Computed values

* monoclinic AsBa2CuO [P21/m, no. 11]: MACE-MPA-0 (machine-learned potential) bulk modulus B 48 GPa
* trigonal Fe2O6Sr [P-31m, no. 162]: SevenNet-l3i5 (machine-learned potential) (remark: not the ground state) Voigt–Reuss–Hill shear modulus 33.07 GPa, VRH Young's modulus 87.47 GPa, elastic modulus C11 155.5 GPa, elastic modulus C12 76.37 GPa, elastic modulus C13 55.95 GPa, elastic modulus C33 90.13 GPa
* orthorhombic GeNbTe4 [Cmc21, no. 36]: HSE12s calculated bandgap 0.0 eV
* orthorhombic MoSi2 (001) surface [Pnma, no. 62], 12.5 Å film: TASK electronic density of states near the Fermi level (within about 0.2 eV) 0.153 states/eV per atom